Calculated properties

We ran r2SCAN on r2SCAN+rVV10 geometries on a vacuum-separated HfO₂ (001) slab containing 6 cation planes and constructed from the non-centrosymmetric orthorhombic structure (space group Pca2_1) (polar axis c, 1×2 cell, with 2 × (OH⁻ added on the positive face and H⁺ added on the negative face), doped with 1 Be for Hf and 1 O vacancy per 52 Å² cell, dopants in the outermost cation layer at the polarization's positive face) (remark: the same calculation in r2SCAN+rVV10 missed its lab check; includes a lasting rearrangement of the host; includes a rearrangement of a face with the dopants in the middle) and found that its E(Be at site) − E(Be at mid-film), negative if favorable is -0.431 eV per Be.
We ran DFT-r2SCAN on an O atom (bonded to 1 In, 1 Ga and 2 Zn; 2.74 Å from the defect) at an O vacancy (charge +2; the missing O was bonded to 2 In and 1 Zn; nearest metals Zn at 2.4 Å, Zn at 2.6 Å, In at 2.7 Å, In at 3.0 Å and In at 3.1 Å) in amorphous multicomponent oxide with In, Ga and Zn cations in a mole ratio of 2:1:3 (remark: such values missed their lab check; a learned potential made the glass) and found that its ¹⁷O QCC (C_Q) is -1.87 MHz and its asymmetry parameter of the nuclear quadrupole interaction is 0.53.
When Cr on Zn's site in zinc-blende ZnSe (space group F-43m) (net spin 4 μB at charge 0 and 5 μB at charge -1) is calculated with HISS (remark: this method missed its lab check), the E(0/1-) - E_VBM is 2.45 eV and the E_CBM - E(0/1-) is 0.41 eV. When ZnSe (F-43m) is measured, the defect level above the valence band is 2.26 eV (for Cr, acceptor (-/0), substitutional on cation site) and the defect level above the valence band is 2.24 eV (for Cr, single acceptor (0/-), optical value).
We ran DFT-HSE06 on the complex formed by a substitutional magnesium impurity at the hafnium site and a substitutional carbon impurity at the oxygen site in monoclinic hafnium(IV) oxide (charge -1, spin 1/2, on the O site with 3 Hf at a mean 2.08 Å, about C1 symmetry, nucleus: O with 1 C at 1.39 Å, 1 Mg at 2.12 Å and 2 Hf at 2.22 to 2.72 Å, 1.39 Å from the atom with the most spin) (remark: this charge is never the stable one) and found that its ¹⁷O principal hyperfine coupling constant (smallest in magnitude) is 2.18 MHz, its ¹⁷O principal hyperfine coupling constant (middle by magnitude) is 5.08 MHz, its ¹⁷O principal hyperfine coupling constant (largest in magnitude) is -51.0 MHz and its core-polarization contribution to the ¹⁷O isotropic hyperfine coupling constant is 14.6 MHz.